low-density amorphous structure of InGaZnO4 at 5.53 grams per cubic centimetre, H atom (neighbours Ga at 1.66 Å (which has 3 O), In at 1.92 Å (5 O); nearest O at 2.65 and 2.83 Å) at an O vacancy holding one H (charge +1; as H on metal; the missing O was bonded to 2 In and 1 Ga; nearest metals Ga at 2.0 Å, In at 2.1 Å, In at 2.7 Å, Ga at 3.0 Å and Zn at 3.3 Å); LAK on r2SCAN geometries (remark: such values missed their lab check, which had only other elements; a learned potential made the glass); ²H NMR quadrupolar coupling parameter C_Q: 0.069 MHz; EFG asymmetry parameter η: 0.37